DFT results

Calculations on trigonal RbMoSeO<sub>6</sub> (space group P312) (+1% strain applied along the [11-20] axis) with DFT-HSE06 yield a computed band gap of 0.00 eV.
With revTPSS, we obtain for tetragonal CaIrRuGe<sub>2</sub> (space group I-4m2) a formation energy of -0.61 eV per atom.
With DFT-PBEsol, we obtain for cubic FrAsN<sub>2</sub> (space group Fd-3m) a lowest optical phonon at the zone centre (negative if imaginary) of -228.4 cm⁻¹.
With DFT-HSE06, we obtain for AgLiHgSiS4 (space group I-4) a density of 4.541 g/cm³, a mean distance to the nearest neighbour of 2.279 Å, a lattice constant a of 5.516 Å, a lattice constant c of 11.34 Å and a mean distance from the S site to its 4 nearest neighbours of 2.423 Å.
With DFT-HSE06, we obtain for Ba2AgPO6 (space group I4/m) a formation energy of -1.76 eV per atom.
With DFT-r2SCAN, we obtain for rhombohedral SrNiAgGa (space group R3m) a density of 6.195 g/cm³, a mean distance to the nearest neighbour of 2.681 Å, a lattice constant a of 4.326 Å, a lattice constant c of 16.07 Å and a mean distance from the Ag site to its 6 nearest neighbours of 2.637 Å.
With HISS, we obtain for Au3TeSe3Br (space group R3m) a computed band gap of 1.61 eV.
With DFT-HSE06, we obtain for monoclinic VBiO<sub>5</sub> (space group C2/c) a computed band gap of 2.34 eV.
Calculations on hexagonal Mg<sub>2</sub>ZnBN<sub>3</sub> (space group P6<sub>3</sub>/mmc) with optB86b-vdW yield an electron effective mass of 0.22 electron masses.
Calculations on hexagonal Zr<sub>4</sub>SnC<sub>2</sub>Se (space group P-6m2) with TPSS yield a volume of 17.3 Å³ per atom.
With DFT-r2SCAN, we obtain for Cu2In2SeSTe2 (space group C2) (remark: without LO-TO splitting) a highest zone-center phonon of 273 cm⁻¹.
With PBEsol+DMFT, we obtain for Lu2Mn3Fe (space group R-3m) a largest lasting moment of a d shell in the paramagnet of 1.060 μB, a largest instantaneous moment of a d shell of 2.321 μB and a mass enhancement of the quasiparticles of 2.137.
Calculations on orthorhombic ordered GeS<sub>1.5</sub>Te<sub>0.5</sub> (space group Pmn2<sub>1</sub>) with DFT (LDA) (remark: doubtful: it includes the strain energy of another functional's geometry) yield a formation energy of -0.16 eV per atom.
Calculations on rhombohedral Pb<sub>3</sub>SnO<sub>6</sub> (space group R-3) (under an applied pressure of 6 GPa) with DFT-r2SCAN yield a lowest optical phonon at the zone centre (negative if imaginary) of 44.59 cm⁻¹.
With SevenNet-0 (machine-learned potential), we obtain for tetragonal LiLa<sub>2</sub>AuO<sub>2</sub>Se<sub>2</sub> (space group P-4m2) a volume of 19.6 Å³ per atom.
With PBE0, we obtain for orthorhombic ordered In<sub>0.5</sub>Al<sub>0.5</sub>As<sub>0.25</sub>Sb<sub>0.75</sub> (space group Pmm2) a computed band gap of 1.53 eV.
Calculations on orthorhombic TaVWSi<sub>6</sub> (space group Fmm2) with DFT-r2SCAN yield an electron-phonon coupling constant λ of 0.232 and an electrons' mean free path at 300 K of 12.51 nm.
Calculations on rhombohedral KIrS<sub>2</sub> (space group R3m) (+1.5% strain applied along the [0001] axis) with DFT-r2SCAN (remark: without LO-TO splitting) yield a highest zone-center phonon of 346 cm⁻¹.
With DFT (LDA), we obtain for orthorhombic ordered RbAuSe<sub>1.5</sub>S<sub>0.5</sub> (space group Amm2) an energy of mixing from RbAuS2 and RbAuSe2 in the P4/mbm structure of 2.508 meV/atom.
Calculations on BaZnCu2P2 (space group P-3m1) with DFT-PBEsol yield a volume of 17.4 Å³ per atom.
With DFT (LDA), we obtain for In3SbTe2 (space group Immm) (at 0.5 GPa) a density of states within about 0.2 eV of the Fermi level of 0.278 states/eV per atom.
Calculations on monoclinic ordered Al<sub>0.5</sub>Ga<sub>0.5</sub>SbO<sub>4</sub> (space group P2) ((001)-plane biaxial strain: -0.5%) with DFT-PBEsol (remark: without LO-TO splitting) yield a highest zone-center phonon of 768 cm⁻¹.
Calculations on tetragonal BaWS<sub>4</sub> (space group I4<sub>1</sub>/a) with rMS-RPBEl yield a volume of 30.8 Å³ per atom.
With DFT-HSE06, we obtain for cubic BaPdO<sub>3</sub> (space group Pm-3m) (remark: doubtful: it includes the strain energy of another functional's geometry) a formation energy of -1.26 eV per atom.